compound, space group, system, theory, remark, result, measured
Be1 Ti1, "Pm3̄m, #221", -, GGA-PBEsol, -, calculated Eg 0.00 eV, -
Hf1 S2 Se4 Sn2, "P3m1, #156", -, rVV10, -, lowest Γ-point phonon frequency excluding acoustic modes (imaginary reported as negative) 17.98 cm^-1, -
Ba2 O5 Tl2, "Ima2, #46", -, PET-MAD-S 1.6 (machine-learned potential), -, lowest Γ-point phonon frequency excluding acoustic modes (imaginary reported as negative) -56.54 cm^-1, -
CsLiSe, P-6m2, -, MGGAC, -, effective mass of electrons 0.39 mₑ, -
Rb2Pd3Se4, Fmmm, -, SevenNet-l3i5 (machine-learned potential), -, bulk modulus K 15 GPa, -
Au3 K3 P2, "R3̄m, #166", -, PBEsol+D3(BJ), -, effective mass of electrons 0.15 mₑ, -
Cu3TaSSe3, R3m, -, rSCAN, doubtful: it includes the strain energy of another functional's geometry, formation enthalpy -0.64 eV atom⁻¹, -
V5Cu, Cmmm, -, HISS, -, average volume per atom 12.8 A^3/atom, -
Be1 Se2 Zn1, "I4̄2d, #122", -, DSH, -, calculated Eg 4.07 eV, -
Cu1 Hf1 Ta1 Zr1, "I4/mmm, #139", -, r2SCAN+SOC, -, average volume per atom 18.7 A^3/atom, -
Pb2ClF5, I4mm, -, r2SCAN meta-GGA, -, formation enthalpy -2.06 eV atom⁻¹, -
PdTe2, P-3m1, -2% uniaxial strain along [11-20], r2SCAN meta-GGA, -, "D(E) averaged from about 0.2 eV below to about 0.2 eV above EF 0.460 states/eV per atom; mean Fermi velocity ⟨vF⟩ 6.600 10⁵ m/s; elastic strain energy 2.372 meV atom⁻¹; σ (uniaxial, tension positive) -1.604 GPa", -
Ga1 O1 Sc3, "P6₃/mmc, #194", -, GGA-PBEsol, without LO-TO splitting, highest Γ-point phonon frequency 609 cm^-1, -
As1 Ti6, "P3̄1m, #162", -, r2SCAN meta-GGA, without LO-TO splitting, highest Γ-point phonon frequency 356 cm^-1, -
Ca1 Hg1 O2, "P6₃/mmc, #194", -, GGA-PBEsol, -, static dielectric constant ε0 7.9, -
MoP, Cmcm, -, r2SCAN meta-GGA, -, ρ_calc 7.526 g/cc; mean nearest-neighbour (NN) spacing 2.394 angstrom; lattice parameter a 3.148 angstrom; b 8.493 angstrom; c-axis length 4.191 angstrom; average distance from the Mo site to its 7 nearest neighbors 2.542 angstrom, "MoP (hexagonal, P-6m2): density = 7.34 g/cm³ (298 K)"